DFT results

At the HISS level, interstitial H near the interface of orthorhombic Hf0.5Zr0.5O2(100) on amorphous SiO2 (1.8 Å into the amorphous SiO2 from interface 1, bonded to 1 O at charge +1, bonded to 1 Si at charge -1) (remark: one site in one model; a metastable level in HSE06; the H stays a proton, with its electrons on the stack's own atoms; the same calculation in HSE06 missed its lab check) shows a trap level Et(+1/0) referenced to EV of orthorhombic Hf₀.₅Zr₀.₅O₂ of 5.74 eV and a trap level Et(0/-1) referenced to EV of orthorhombic Hf₀.₅Zr₀.₅O₂ of 2.97 eV.